RuZn<sub>3</sub>Cd<sub>3</sub> (C2/m, #12)
functional: optB88-vdW
remark: doubtful: it includes the strain energy of another functional's geometry
mixing energy relative to RuZn<sub>6</sub> and RuCd<sub>6</sub> in the Fm-3m structure: 64.84 meV/atom